DFT results

crystal  symmetry  case  theory  remark  result
ilmenite CdSnO3  -  uniaxial strain ∥ [1-100]: -1.2%  PBEsol  -  energy relative to the unstrained cell 0.980 meV/atom; uniaxial stress, positive in tension -2.003 GPa
LaYMnRh2  Imm2, orthorhombic  -  PBEsol  -  density of states within about 0.4 eV of the Fermi level 0.810 states/eV per atom; spin polarisation near the Fermi level -26.85 %; largest spin moment on one atom 3.378 μB; energy relative to the Pmmm order -3.121 meV/atom
CuCd2ScTe4  Ama2, orthorhombic  -  PET-OMAD-S (machine-learned potential)  -  transverse speed of sound in a polycrystal 1.474 km/s; elastic Debye temperature 156.4 K
Rb2NbCl6  Fm-3m, cubic  -  PBEsol  -  Poisson's ratio (Hill average) 0.274; longitudinal speed of sound in a polycrystal 2.727 km/s; transverse speed of sound in a polycrystal 1.521 km/s; elastic Debye temperature 167.6 K
Pd3Ir  P63/mmc, hexagonal  lattice parameters set to Pd3Co values  r²SCAN-L  -  density of states within about 0.2 eV of the Fermi level 1.745 states/eV per atom
SnPb12Si  R3m  -  PBEsol  -  volume 39.0 Å³ per atom
MgZrIrRh  P-42m, tetragonal  -  LDA  -  density of states within about 0.4 eV of the Fermi level 0.333 states/eV per atom
Ba2Y2O5  C2/m, monoclinic  -  r²SCAN  -  density 5.655 g/cm³; mean distance to the nearest neighbour 2.348 Å; lattice constant a 12.35 Å; lattice constant b 4.301 Å; lattice constant c 7.079 Å; β of the conventional cell 123.7 °
Ni3Ga  I4/mmm, tetragonal  uniaxial strain ∥ [110]: -1.5%  HISS  -  density of states within about 0.2 eV of the Fermi level 0.401 states/eV per atom; mean Fermi velocity 5.484 10⁵ m/s; energy relative to the unstrained cell 1.083 meV/atom; uniaxial stress, positive in tension -2.044 GPa
Pt3Ge  I4/mcm, tetragonal  -  PBEsol  -  calculated band gap 0.00 eV
C9H6CrO3  P21/m, monoclinic  under 2 GPa pressure  rVV10  doubtful: the cell isn't fully relaxed  calculated smallest direct gap 2.939 eV
C6H6BrN  P21/m, monoclinic  under 3 GPa pressure  rVV10  without LO-TO splitting  top optical phonon 3151 cm⁻¹
BaMg2P2O8  P-3, trigonal  -3% biaxial strain parallel to (0001), zero out-of-plane strain  HSE06  -  mean electron mass 0.53 electron masses
Rh2Pd2SbAs  P4mm, tetragonal  uniaxial strain ∥ [110]: +2%, transverse dimensions constant  PBEsol  -  calculated band gap 0.00 eV
CoPtSi4  P4/mmm, tetragonal  -  PET-OMat-S (machine-learned potential)  -  lowest optical phonon at the zone centre (negative if imaginary) 120.8 cm⁻¹
Zr5Cu3  P4/mmm  +1.5% biaxial strain in the (001) plane, other dimensions held  r²SCAN  -  mean distance to the nearest neighbour 2.869 Å; shortest distance from Zr to its first shell of neighbours 2.836 Å; longest distance from Zr to its first shell of neighbours 3.475 Å